Calculated properties

- Mg7In2 (P-31m), (11-20)-oriented surface, 11.0 Å thick film: r2SCAN surface energy 0.69 J/m2
- Fe7NiB4 (Amm2), neutral Fe vacancy (site 1 of 5), pure-element reservoirs, 36-atom supercell: r2SCAN defect formation energy 1.90 eV